Relaxed structures from a DFT study of the etch step *Zr + *OH + HF(g) + H2O(g) → *Zr-F + H2O(g) + H2O(g) (HF turning OH into H2O, with H2O as the proton's relay) on hydroxylated monoclinic ZrO2(-111), with 2.3 terminal OH, 2.3 bridging OH and 2.3 H2O per nm²

They can include metastable forms, forms that only their symmetry keeps from distorting, and reference structures, such as a clean host or a free molecule. Many lattices were held, and may come from another functional. Learned potentials proposed many of the starting structures, and made any amorphous part.

A slab (1 F, 27 H, 85 O and 36 Zr atoms), relaxed in r2SCAN+rVV10 with the first 54 atoms held:
149
Lattice="11.9703 0 0 -4.9808 11.1149 0 0 0 27.5" pbc="T T F"
H 5.86 0.413 6.001
H 0.212 4.119 6
H 6.529 7.819 6
H 2.756 1.686 6.136
H 9.077 5.382 6.142
H 3.428 9.094 6.138
O 3.111 2.58 6.241
H 2.304 3.185 6.204
O -2.541 6.278 6.242
H 8.622 6.88 6.203
O 3.781 9.988 6.242
H 2.974 10.592 6.203
O 6.649 0.411 6.551
O 0.999 4.117 6.552
O 7.317 7.815 6.551
H 7.423 2.475 6.791
H 1.771 6.178 6.792
H -3.879 9.885 6.791
O 7.936 3.178 7.227
O 2.284 6.882 7.227
O -3.366 10.587 7.227
O 10.723 0.509 7.805
O 5.073 4.215 7.805
O -0.578 7.92 7.805
O 4.259 0.51 7.94
O -1.391 4.214 7.941
O 4.928 7.92 7.941
Zr 9.599 2.321 8.351
Zr 3.822 2.596 8.441
Zr 3.948 6.026 8.35
Zr -1.828 6.301 8.441
Zr -1.702 9.731 8.35
Zr 4.492 10.006 8.441
O 8.315 0.715 8.514
O 2.665 4.42 8.515
O -2.986 8.125 8.513
Zr 6.312 0.16 8.611
O 1.773 2 8.565
Zr 0.662 3.865 8.612
O 8.094 5.705 8.568
Zr 6.982 7.569 8.611
O 2.442 9.41 8.565
Zr 0.514 0.441 8.912
Zr 6.833 4.146 8.912
Zr 1.183 7.851 8.911
O 5.869 2.146 9.228
O 0.219 5.851 9.228
O 6.539 9.556 9.228
O -0.573 2.288 9.497
O 5.747 5.994 9.497
O 0.096 9.698 9.497
O 8.567 3.174 9.825
O 2.917 6.88 9.825
O -2.733 10.584 9.825
O 3.768 2.881 10.484
O -1.871 6.607 10.504
O 4.44 10.3 10.489
O 6.673 0.194 10.873
O 1.024 3.919 10.88
O 7.344 7.61 10.893
O 0.213 0.327 11.044
O 6.54 4.047 11.055
O 0.895 7.738 11.052
Zr 5.53 2.035 11.387
Zr -0.143 5.752 11.392
Zr 6.192 9.454 11.399
O -1.403 4.165 11.634
O 4.252 0.451 11.667
Zr -0.263 2.344 11.655
Zr 6.056 6.06 11.719
O 4.915 7.866 11.651
Zr 0.412 9.75 11.66
O 9.741 1.74 11.85
Zr 8.584 3.568 11.844
Zr 2.956 7.278 11.848
O -1.565 9.133 11.838
Zr -2.715 10.954 11.846
O 4.07 5.441 11.852
Zr 8.471 0.149 12.069
Zr 2.822 3.835 12.053
Zr -2.839 7.56 12.095
O 1.773 1.844 12.424
O 8.117 5.577 12.444
O 2.453 9.273 12.449
O 7.312 2.005 12.591
O 1.656 5.712 12.647
O -3.995 9.402 12.619
O 4.558 2.988 12.953
O -1.059 6.682 13.02
O 5.23 10.398 12.975
O -0.239 2.753 13.686
O 6.067 6.403 13.742
O 0.395 10.055 13.696
O 8.924 3.62 13.993
O 3.27 7.342 14.034
O -2.396 11.011 14
O 8.108 0.072 14.205
O 2.426 3.705 14.197
O -3.16 7.469 14.251
Zr 1.498 1.738 14.569
Zr 7.803 5.47 14.581
Zr 2.161 9.173 14.599
Zr 7.668 2.035 14.848
Zr 2.038 5.715 14.757
O 0.225 0.188 14.859
O 5.663 1.452 14.914
O 6.568 3.871 14.897
Zr -3.653 9.434 14.895
Zr 4.514 3.278 14.983
O 0.95 7.561 15.046
O 6.32 8.881 15.039
Zr 5.172 10.735 15.019
O 0.071 5.179 15.137
Zr -1.112 6.984 15.053
Zr -1.278 3.572 15.174
Zr -0.61 10.997 15.155
O 4.039 5.287 15.403
Zr 5.005 7.322 15.355
O 9.711 1.707 15.551
O -1.592 9.111 15.589
O 3.255 1.686 15.69
O -2.365 5.395 15.686
O 3.903 9.205 15.658
O 0.378 2.639 16.282
O 6.786 6.356 16.265
O 1.061 10.175 16.266
H 1.577 10.894 16.679
H 0.929 3.279 16.759
O 7.301 1.742 16.907
H 7.251 6.954 16.867
O -3.953 9.361 16.968
O 2.075 5.13 17.06
H 3.052 5.105 17.105
H -0.91 8.359 17.125
O 5.226 3.374 17.209
O 5.884 10.852 17.218
H 11.223 0.639 17.25
H 6.006 2.74 17.261
H 5.629 4.256 17.253
F 4.323 7.168 17.282
H 6.695 10.252 17.281
O -0.669 7.435 17.351
H 8.095 1.72 17.452
H -3.175 9.414 17.531
H 0.28 7.495 17.584
H 1.826 5.835 17.701
H 2.889 7.551 17.955
O 1.972 7.459 18.324
H 2.021 7.734 19.243

A slab (1 F, 27 H, 85 O and 36 Zr atoms), relaxed in r2SCAN+rVV10 with the first 54 atoms held:
149
Lattice="11.9703 0 0 -4.9808 11.1149 0 0 0 27.5" pbc="T T F"
H 5.86 0.413 6.001
H 0.212 4.119 6
H 6.529 7.819 6
H 2.756 1.686 6.136
H 9.077 5.382 6.142
H 3.428 9.094 6.138
O 3.111 2.58 6.241
H 2.304 3.185 6.204
O -2.541 6.278 6.242
H 8.622 6.88 6.203
O 3.781 9.988 6.242
H 2.974 10.592 6.203
O 6.649 0.411 6.551
O 0.999 4.117 6.552
O 7.317 7.815 6.551
H 7.423 2.475 6.791
H 1.771 6.178 6.792
H -3.879 9.885 6.791
O 7.936 3.178 7.227
O 2.284 6.882 7.227
O -3.366 10.587 7.227
O 10.723 0.509 7.805
O 5.073 4.215 7.805
O -0.578 7.92 7.805
O 4.259 0.51 7.94
O -1.391 4.214 7.941
O 4.928 7.92 7.941
Zr 9.599 2.321 8.351
Zr 3.822 2.596 8.441
Zr 3.948 6.026 8.35
Zr -1.828 6.301 8.441
Zr -1.702 9.731 8.35
Zr 4.492 10.006 8.441
O 8.315 0.715 8.514
O 2.665 4.42 8.515
O -2.986 8.125 8.513
Zr 6.312 0.16 8.611
O 1.773 2 8.565
Zr 0.662 3.865 8.612
O 8.094 5.705 8.568
Zr 6.982 7.569 8.611
O 2.442 9.41 8.565
Zr 0.514 0.441 8.912
Zr 6.833 4.146 8.912
Zr 1.183 7.851 8.911
O 5.869 2.146 9.228
O 0.219 5.851 9.228
O 6.539 9.556 9.228
O -0.573 2.288 9.497
O 5.747 5.994 9.497
O 0.096 9.698 9.497
O 8.567 3.174 9.825
O 2.917 6.88 9.825
O -2.733 10.584 9.825
O 3.768 2.898 10.488
O -1.865 6.619 10.505
O 4.445 10.32 10.486
O 6.675 0.201 10.87
O 1.03 3.929 10.885
O 7.351 7.608 10.884
O 0.218 0.336 11.046
O 6.54 4.048 11.05
O 0.89 7.736 11.059
Zr 5.523 2.041 11.378
Zr -0.132 5.75 11.408
Zr 6.188 9.454 11.395
O 4.248 0.452 11.642
O -1.41 4.163 11.597
O 4.911 7.869 11.616
Zr -0.263 2.354 11.654
Zr 6.053 6.065 11.686
Zr 0.416 9.757 11.664
Zr 8.587 3.57 11.847
Zr 2.936 7.274 11.849
Zr -2.713 10.965 11.844
O 9.748 1.744 11.88
O 4.076 5.445 11.85
O -1.553 9.132 11.877
Zr 8.466 0.151 12.073
Zr 2.812 3.861 12.082
Zr -2.835 7.553 12.089
O 1.774 1.861 12.43
O 2.457 9.283 12.443
O 8.097 5.577 12.454
O 7.31 2.009 12.597
O -3.988 9.404 12.606
O 1.658 5.711 12.688
O 4.554 2.979 12.953
O -1.101 6.613 13.031
O 5.225 10.389 12.971
O -0.207 2.843 13.679
O 6.079 6.476 13.713
O 0.449 10.139 13.687
O 8.939 3.641 13.992
O 3.291 7.359 13.972
O -2.377 11.039 13.99
O 8.121 0.078 14.221
O 2.449 3.741 14.234
O -3.173 7.47 14.256
Zr 1.512 1.764 14.569
Zr 7.815 5.484 14.585
Zr 2.179 9.171 14.604
O 0.236 0.2 14.8
O 0.889 7.604 14.847
Zr 7.69 2.05 14.852
O 6.585 3.895 14.885
Zr 2.09 5.758 14.892
Zr -3.641 9.447 14.86
O 5.687 1.464 14.957
Zr 4.535 3.279 14.966
O 6.341 8.88 15.028
Zr 5.195 10.751 15.006
Zr -1.11 7.02 15.054
Zr -0.601 11.006 15.146
Zr -1.251 3.596 15.185
Zr 4.986 7.315 15.232
O 0.129 5.22 15.32
O 4.158 5.285 15.354
O 9.727 1.729 15.536
O -1.565 9.115 15.523
O 3.263 1.694 15.698
O -2.371 5.401 15.685
O 3.961 9.21 15.654
O 0.347 2.574 16.278
O 6.672 6.383 16.315
O 1.054 10.131 16.291
F 2.902 7.055 16.522
H 1.572 10.844 16.709
H 0.941 3.188 16.754
H 7.195 7.055 16.782
O 7.322 1.831 16.925
O -3.917 9.35 16.94
O 2.137 4.475 17.142
H 11.305 0.69 17.188
O 5.236 3.448 17.22
H 5.672 4.316 17.167
H -0.545 8.379 17.208
O 5.956 10.905 17.193
H 6.006 2.795 17.279
H 3.06 4.251 17.342
O -0.73 7.432 17.332
H 6.759 10.299 17.26
H 8.113 1.828 17.475
H -3.119 9.335 17.477
H 1.87 5.104 17.845
H 0.029 7.077 17.844
H 2.173 7.045 17.908
O 1.558 6.689 18.606
H 1.822 7.063 19.451
